First-principles data

Experimentally, LiTaO3 (R3c) has a density of 7450 kg/m³, or 7.45 g/cm³ (single crystal, trigonal 3m) and a = 5.143 Å (298 K). PBEsol gives ferroelectric lithium tantalate (R3c, No. 161) a volumetric mass density of 7.442 g cm⁻³, an average nearest-neighbor distance of 1.945 Å, a unit-cell parameter a of 5.144 Å and a ⟨d⟩ from the Ta site to its 6 NNs of 1.990 Å.
optB88-vdW gives trigonal ordered NbTe₀.₅Se₀.₅ (P3m1, No. 156) a volume per atom of 22 Å^3/atom.